DFT results

Task: estimate the r²SCAN result for V_C near the SiO2/4H-SiC(1-100) interface (4H-SiC side of interface 2, depth 1.2 Å, site with 4 Si neighbors) (remark: one site in one model; a metastable level in HSE06; the carrier is trapped on other atoms nearby; involves a charge that breaks a bond of the interface's own; the same calculation in HSE06 missed its lab check).
Answer: transition level above valence band of 4H-SiC (-1/-2) 2.21 eV